First-principles data

Compound & Space group & Functional & Reflectance (450 nm) [%] & Reflectance (550 nm) [%] & Reflectance (633 nm) [%] & Reflectance (650 nm) [%] \\
\hline
Mg3RhCu2 & P-3m1 & r2SCAN meta-GGA & 64 & 65 & 58 & 60 \\
SrPdPtSi₂ & I4̄m2 & r2SCAN meta-GGA & 28 & 54 & 62 & 61 \\
Ba₅AuZn₄ & P4/mmm & r2SCAN meta-GGA & 63 & 56 & 48 & 48 \\
Sr₂AuSi₂ & C2/m & r2SCAN meta-GGA & 41 & 42 & 38 & 37 \\
HfAu₆Zn & C2/m & r2SCAN meta-GGA & 55 & 58 & 62 & 62 \\
CaNi₄Si₄ & I4/m & r2SCAN meta-GGA & 51 & 55 & 50 & 50 \\
Ba₂PtAuAs₂ & P6̄m2 & r2SCAN+rVV10 & 32 & 38 & 36 & 36 \\
La₄NbN₅ & I4 & r2SCAN meta-GGA & 24 & 19 & 12 & 12 \\
Ti₃Mo₂Ga & Cmmm & r2SCAN meta-GGA & 53 & 59 & 60 & 60 \\
Pd₄PtSn & Cmmm & r2SCAN meta-GGA & 57 & 60 & 63 & 64 \\
ScPd₂Ge₃ & I4/mmm & r2SCAN meta-GGA & 56 & 61 & 63 & 64 \\
CaScZr₂N₄ & Imma & r2SCAN meta-GGA & 25 & 13 & 5 & 3 \\